Calculated properties

CuTaO3 in Cmcm by r²SCAN+rVV10 (remark: doubtful: it relaxed to a cell whose proportions differ from the given one's by over 8%; without LO-TO splitting) → highest-frequency Γ mode without LO–TO splitting 850 cm⁻¹